Calculated properties

- MgCdI<sub>4</sub> (R-3m, rhombohedral), substitutional aluminum on the cadmium site, on 1 of 4 sublattice sites: HSE06+D3(BJ) (remark: doubtful: the k-mesh, or the interpolation on it, may be too coarse) calculated highest occupied to lowest unoccupied eigenvalue gap 0.000 eV, total magnetization of the cell 0.500 Bohr magnetons, maximum local spin moment 0.148 Bohr magnetons